DFT results

Formula; Case; Method; Remark; Result
Ge–Si bond oxidation in GeH(SiH3)2-SiH3 (SiGe cluster model) by aqueous H2SO5; 3 further explicit waters, etchant at 1 mol/L, its parts already together, one-step oxidation; ωB97M-V/C-PCM//B3LYP-D4; "this method missed its lab check; probably too high, as this functional overestimates saddles with a long O-O bond"; ΔG‡ relative to separated reactants for Ge-O bond formation, Si-O bond formation, Ge-Si bond breaking, O-O bond breaking and H transfer, 25 °C 141.6 kJ/mol
aqueous cleavage of the Ti-N bond of Ti(OH)3-NHTi(OH)3 (a cluster model of the oxidised surface of a nitride of Ti) by water (helped by NH3); 3 further explicit waters, etchant at 1 mol/L, hydrolysis; ωB97M-V/C-PCM//B3LYP-D4; "this method missed its lab check; includes the metal's uptake of water; the metal may hold too few waters; forms with a further bridge, which can be much lower, were left out"; Gibbs energy of the activated complex for titanium–nitrogen bond rupture minus that of the isolated reactants at 25 °C -34.8 kJ/mol
Zr(OSiH3)2(OH)-OSiH3 + OH⁻ reaction in water (Zr–O bond breaking, Zr silicate cluster model); 3 further explicit waters, etchant at 1 mol/L, hydrolysis; ωB97M-V/C-PCM//B3LYP-D4; "this method missed its lab check; the vibrations don't confirm a saddle; includes the metal's uptake of water; the metal may hold too few waters; forms with a further bridge, which can be much lower, were left out"; Gibbs energy of the activated complex for zirconium–oxygen bond rupture minus that of the isolated reactants at 25 °C -34.5 kJ/mol
acid-promoted Hf-O bond hydrolysis of Hf(OH)3-OSi(OH)3 by H3O⁺ in aqueous solution (cluster model of Hf silicate); 3 further explicit waters, etchant at 1 mol/L, hydrolysis; ωB97M-V/C-PCM//B3LYP-D4; "this method missed its lab check; includes the metal's uptake of water; the metal may hold too few waters; forms with a further bridge, which can be much lower, were left out"; Gibbs energy of the activated complex for hafnium–oxygen bond rupture minus that of the isolated reactants at 25 °C -24.8 kJ/mol
reaction of aqueous OH⁻ with Si(SiH3)3-Cl (a cluster model of Si after halogen etching) that breaks the Si-Cl bond; 6 further explicit waters, etchant at 1 mol/L, direct path with no adduct; PBE0-D3(BJ)/SMD//B3LYP-D4; "this method missed its lab check; no saddle was found, so a constrained structure stands in for it"; Gibbs free energy of the transition state (Si–O formation, Si–Cl cleavage and H transfer) relative to the separated reactants at 25 °C 30.6 kJ/mol
water attack that cleaves the Ta–N bond of the oxidized tantalum nitride surface model TaO(OH)2-NHTaO(OH)2 in an aqueous medium; 3 further explicit waters, in pure water, hydrolysis; r2SCAN-D4/SMD//B3LYP-D4; "this method missed its lab check; includes the metal's uptake of water; the metal may hold too few waters; forms with a further bridge, which can be much lower, were left out"; "Gibbs energy of the activated complex for tantalum–nitrogen bond rupture minus that of the isolated reactants at 25 °C -75.5 kJ/mol; ΔG(separated reactants → product complex) at 25 °C -168.0 kJ/mol"
aqueous oxidation of the Ge-Ge bond of GeH3-GeH3 (a cluster model of germanium) by H2O2; 3 further explicit waters, etchant at 1 mol/L, one-step oxidation; LC-ωPBE-D3(BJ)/SMD//B3LYP-D4; this method missed its lab check; transition-state Gibbs free energy relative to separated reactants, formation of 2 Ge-O bonds with Ge-Ge and O-O cleavage at 25 °C 195.5 kJ/mol
water-phase oxidation of Ge-H in the SiGe model cluster GeH2(SiH3)-H by H2O2 with the F⁻ anion; 3 further explicit waters, etchant at 1 mol/L, its parts already together, one-step oxidation; ωB97M-V/C-PCM//B3LYP-D4; "this method missed its lab check; probably too high, as this functional overestimates saddles with a long O-O bond"; ΔGTS relative to separated reactants, Ge-O formation, H-O formation, Ge-H scission, O-O scission and H transfer, 25 °C 171.6 kJ/mol
the aqueous oxidation of the Ge-Ge bond of GeH(GeH3)2-GeH3 (a cluster model of germanium) by peracetic acid with HF; 3 further explicit waters, etchant at 1 mol/L, its parts already together, one-step oxidation; ωB97M-V/C-PCM//B3LYP-D4; "this method missed its lab check; probably too high, as this functional overestimates saddles with a long O-O bond"; Gibbs free energy of activation from the separated reactants, 2 × Ge–O formed, Ge–Ge and O–O broken, H transferred, T = 25 °C 159.6 kJ/mol